| crystal | case | theory | E_HOMO − E_vac of the slab after the reaction step with any gaseous product removed [eV] | slab LUMO energy relative to vacuum after the reaction step (any gaseous product removed) [eV] | difference in surface-normal dipole per cell, reacted surface without any gaseous product minus the step's starting surface (positive towards the vacuum) [e Å] |
|---|---|---|---|---|---|
| α-cristobalite SiO2(101) with a single-silanol density of 4.9 nm⁻² | reaction O-GaMe2* + glycol → O-GaMe(OCH2CH2OH)* + CH4 (co-reactant's ligand exchange; following O-H* + GaMe3 → O-GaMe2* + CH4; the grafted Ga is bonded to one O and one OH of the surface), in-plane supercell area of 1.63 nm² | r²SCAN+rVV10 | -6.62 | -1.43 | 0.66 |